Calculated properties

Q: What does r²SCAN give for Si substituting for Ni at the coincidence interface of NiAl(110) with N-terminated wurtzite AlN(000-1) (substituting for Ni 1.8 Å from the interface plane, one solute atom per 0.93 nm², matched at 8:11 surface cells, rotated by 12.4°, AlN strained by 3.7% and -2.7%) (remark: not checked against measurements; an idealized interface, with no sites tried inside the AlN; the solute relaxes over 1 Å off that site)?
A: The E_seg relative to a substitutional site in bulk NiAl (negative if bound) is -1.88 eV.

Task: estimate the r²SCAN result for substitutional W on the Al sublattice at the Σ7 (321)/[-111] STGB in CsCl-type NiAl (substitutional at the most open Al site, one solute per 0.92 nm²) (remark: not checked against measurements).
Answer: E_seg relative to a substitutional site in bulk NiAl (negative if bound) -0.44 eV